Computed values

Task: estimate the DFT (PBEsol) result for K₂CuVS₄(100) surface in Fddd (5.3 Å thick film).
Answer: highest spin moment of any atom 1.620 μ_B

Task: estimate the LDA+U+SOC result for PuCl3 in P63/m.
Answer: highest spin moment of any atom 4.543 μ_B and largest absolute orbital contribution to an atom's magnetic moment 3.615 μ_B

Q: What does hybrid DFT (HSE06) give for a neutral Ru-on-Br antisite in K2RuBr6 in Fm-3m (36-atom cell)?
A: The highest spin moment of any atom is 1.484 μ_B.

Q: What does N12 give for CaRuO₄ in I4₁/amd?
A: The highest spin moment of any atom is 0.951 μ_B.

Task: estimate the hybrid DFT (HSE06) result for a (010) film of LiFePb2O6 (about 8 Å thick (on the ordered crystal's own axes), with Zr for the outermost Pb) (remark: doubtful: the run may have ended in a false, metastable or unconverged electronic or spin state).
Answer: highest spin moment of any atom 3.479 μ_B

Q: What does DFT (PBEsol) give for RbCrSe₂(112̄0) surface in P3̄m1 (7.6 Å thick film)?
A: The highest spin moment of any atom is 2.826 μ_B.

Task: estimate the r2SCAN+rVV10 result for the neutral V_{Ni} defect (site 4 of 5) in PtPd₂Ni₅ in Pmm2 (periodic cell with 32 atoms).
Answer: highest spin moment of any atom 0.976 μ_B

Q: What does HISS give for the neutral V_{Fe} defect in FePd₂Ni₅ in Pbam (periodic cell with 32 atoms)?
A: The highest spin moment of any atom is 3.549 μ_B.

Task: estimate the DFT (r2SCAN) result for TlCdCrCl₆(112̄0) surface in P312 (13.0 Å thick film).
Answer: highest spin moment of any atom 2.818 μ_B

Q: What does DFT (r2SCAN) give for CuWO₄(001) surface in P2₁/c (10.5 Å thick film) (remark: not the ground state)?
A: The highest spin moment of any atom is 0.695 μ_B.

Q: What does DFT (r2SCAN) give for FeBiSbF₈ in Cm?
A: The highest spin moment of any atom is 3.555 μ_B and the mixing energy relative to FeBi₂F₈ and FeSb₂F₈ in the C2/m structure is 11.50 meV per atom.

Q: What does DFT (PBEsol) give for RbFeSe₂ in C2/c?
A: The highest spin moment of any atom is 2.743 μ_B.
In experiments on it, the ordered moment is 2.66 μB (for Fe, moment perpendicular to chain).

Q: What does r2SCAN+rVV10 give for the Re_{Nb} defect in BaNb₂O₆ in Pbam (1/8 substitution) (remark: doubtful: differences from other cells or methods may come from unequal k-meshes, smearings or other settings)?
A: The highest spin moment of any atom is 0.936 μ_B.

Task: estimate the LDA+SOC result for CeRh₂Ge₂ in I4/mmm (remark: doubtful).
Answer: highest spin moment of any atom 0.240 μ_B
As measured, it has an ordered moment of 2.15 μB (for Ce).

Task: estimate the DFT (PBEsol) result for Gd₃Cu₃Sb₄ in I4̄3d.
Answer: highest spin moment of any atom 6.955 μ_B

Q: What does r2SCAN+rVV10 give for Cr substituting for B in Mg3BN3 in P63/mmc (1 in 8) (remark: doubtful: the result may have an error that comes from the set-up or the analysis)?
A: The highest spin moment of any atom is 2.222 μ_B.